Computed values

## bare Mo(110) versus amorphous Si3N4 with 4.3 NH2 and 4.3 NH per nm², initial uptake of tricarbonyl(cycloheptatriene)molybdenum after the inhibitor aniline (100 Pa; a full layer wherever it stays), precursor at 10 Pa
transition-state theory on rev-vdW-DF2//r2SCAN+rVV10 (no better than guessing on published processes) results
remark: this method missed its lab check on sticking probabilities; first steps on ideal surfaces, not a film's selectivity; one patch of a glass that a learned potential made; the slab has a lower form; this approach missed its lab check on selectivity; uptake on Mo(110) is rough
log10[uptake rate on Mo(110) / uptake rate on Si3N4] at 150 °C: -9.0
log10[uptake rate on Mo(110) / uptake rate on Si3N4] at 250 °C: -7.8
log10[uptake rate on Mo(110) / uptake rate on Si3N4] at 350 °C: -7.6